Computed values

aqueous-phase [In(H2PO4)2(H2O)4]+ (octahedral, singlet, ligand bound by 2 phosphoryl O, protonated at phosphoryl O ×4; ligand, in any protonation state: phosphate) was studied in B3LYP-D4/C-PCM with 12 explicit outer waters, where its mean coordination bond length ⟨In–O(phosphoryl)⟩ equals 2.109 Å, its mean In–O(water) bond distance equals 2.227 Å, its number of hydrogen bonds donated to outer-sphere water molecules equals 9 and its no. of H-bonds accepted from outer H₂O equals 6.